First-principles data

| Compound | Space group | System | Theory | Median free path (heat carriers) [nm] | Median speed (heat carriers) [km/s] | Median lifetime (heat carriers) [ps] |
|---|---|---|---|---|---|---|
| Ba<sub>2</sub>CuZnO<sub>2</sub>Se<sub>2</sub> | P3m1 | for T = 300 K | r2SCAN | 15 | 1.8 | 8.1 |
| D022 vanadium trialuminide | - | for T = 600 K | r2SCAN | 16 | 4.0 | 4.2 |
| orthorhombic yttrium orthoferrite | - | for T = 300 K | r2SCAN+U | 41 | 3.5 | 9.8 |
| Ba<sub>2</sub>GaTaO<sub>6</sub> | Fm-3m | for T = 600 K | r2SCAN | 7.9 | 3.0 | 3.7 |
| V<sub>5</sub>Se<sub>4</sub> | C2/m | for T = 600 K | r2SCAN | 18 | 2.6 | 7.0 |
| Sr2SiSe2S2 | P21/m | at 300 K | r2SCAN+rVV10 | 11 | 2.1 | 4.9 |
| Co<sub>2</sub>FeS<sub>4</sub> | Fd-3m | for T = 300 K | r2SCAN | 74 | 3.2 | 21 |
| VSbO<sub>4</sub> (vanadium antimonate) | I4<sub>1</sub>md | for T = 300 K | r2SCAN | 99 | 4.1 | 22 |
| K<sub>3</sub>GeO<sub>3</sub>(NH<sub>2</sub>) | P-1 | for T = 300 K | r2SCAN | 11 | 2.2 | 4.0 |
| Ag<sub>3</sub>NbSe<sub>4</sub> | P-43m | for T = 600 K | r2SCAN+rVV10 | 16 | 1.3 | 11 |
| Sr2CuFeO3S | P4/nmm | at 300 K | r2SCAN | 5.1 | 2.6 | 2.6 |
| La<sub>2</sub>CuZnAs<sub>2</sub>O<sub>2</sub> | P-4m2 | for T = 300 K | r2SCAN | 16 | 2.4 | 8.4 |
| Cr<sub>3</sub>(PO<sub>4</sub>)<sub>2</sub> (chromous phosphate) | P2<sub>1</sub>/c | for T = 600 K | r2SCAN+U | 15 | 3.1 | 3.7 |
| Sc<sub>2</sub>TeO<sub>6</sub> (scandium tellurate) | P321 | for T = 600 K | r2SCAN | 27 | 3.4 | 6.7 |
| Ba<sub>2</sub>YCu<sub>5</sub>S<sub>6</sub> | C2/m | for T = 300 K | r2SCAN | 24 | 2.3 | 9.7 |
| Sr<sub>2</sub>GaSiP | P2<sub>1</sub>/m | for T = 600 K | r2SCAN+rVV10 | 11 | 2.2 | 5.1 |
| Gd6WO12 | R-3 | at 600 K | r2SCAN | 18 | 2.7 | 6.2 |
| MnInCr<sub>2</sub>O<sub>6</sub> | P1 | for T = 300 K | r2SCAN+U | 79 | 3.8 | 18 |
| TiCoRuAl | F-43m | for T = 300 K | r2SCAN | 55 | 3.6 | 16 |
| ScAsS<sub>3</sub> | Pnma | for T = 300 K | r2SCAN+rVV10 | 16 | 2.2 | 6.8 |
| 4H-gallium(II) selenide | - | for T = 300 K | r2SCAN+rVV10 | 120 | 2.1 | 47 |
| ZnAl<sub>2</sub>Se<sub>2</sub>S<sub>2</sub> | C2 | for T = 600 K | r2SCAN | 68 | 2.8 | 22 |
| NdPS | Pnma | at 600 K | r2SCAN | 18 | 2.6 | 6.4 |
| WMoSe<sub>2</sub>S<sub>2</sub> | P3m1 | for T = 600 K | r2SCAN+rVV10 | 88 | 2.9 | 22 |